[MACE-MPA-0 (machine-learned potential)] MnAl (Pm-3m), (110) face, 10.3 Å film: surface energy = 1.7 J m⁻²